Q: What does r2SCAN+rVV10 give for InSn2Cl5 (Aea2, No. 41)?
A: The magnetic moment per atom is 0.0 Bohr magnetons per atom.